PBEsol on HSE06 geometries run on beta-gallium(III) oxide, C_O–Zn_Ga center, charge 0, spin 1/2, on the Ga site with 4 O at a mean 1.84 Å and the O site with 3 Ga at a mean 1.87 Å, about C1 symmetry, nucleus: Zn with 3 O at 1.88 to 1.95 Å and 1 C at 2.15 Å, part of the defect, 2.15 Å from the atom with the most spin finished: ⁶⁷Zn quadrupolar coupling constant CQ = 31.4 MHz, site spin magnetisation (Voronoi-cell integration) = 0.113 electrons
r2SCAN on HSE06 geometries run on zincite (zinc(II) oxide), Rh_Zn, charge +1, spin 1, about C3v symmetry, nucleus: Zn with 4 O at 1.96 to 1.97 Å, 3.34 Å from the atom with the most spin, mean of 6 alike finished: ⁶⁷Zn quadrupolar coupling constant CQ = 6.35 MHz, site spin magnetisation (Voronoi-cell integration) = 0.009 electrons
HSE06 hybrid DFT run on monoclinic IGZO in P2/m, monoclinic, N_O–N_O center, Ga and Zn ordered in rows, charge -1, spin 1/2, on the O site with 2 Ga and 2 Zn at a mean 2.03 Å and the O site with 2 Ga and 2 Zn at a mean 2.03 Å, about C1 symmetry, nucleus: Zn with 1 N at 1.98 Å and 3 O at 1.98 to 2.01 Å, 1.98 Å from the atom with the most spin finished: ⁶⁷Zn quadrupolar coupling constant CQ = -13.4 MHz, electric field gradient asymmetry parameter = 0.24, site spin magnetisation (Voronoi-cell integration) = 0.004 electrons, atomic s spin population ρs (PAW sphere) = -0.006 electrons, p-orbital spin population in the atom's PAW sphere = -0.005 electrons, d-projected spin magnetization within the atom's PAW sphere = 0.012 electrons
r2SCAN on HSE06 geometries run on wurtzite aluminum nitride, Mg_Al–Zn_Al center, charge +1, spin 3/2, about C1 symmetry, nucleus: Zn with 4 N at 1.92 to 2.07 Å, part of the defect, 4.92 Å from the atom with the most spin (remark: the ground state is unsure) finished: ⁶⁷Zn quadrupolar coupling constant CQ = -31.0 MHz, site spin magnetisation (Voronoi-cell integration) = 0.115 electrons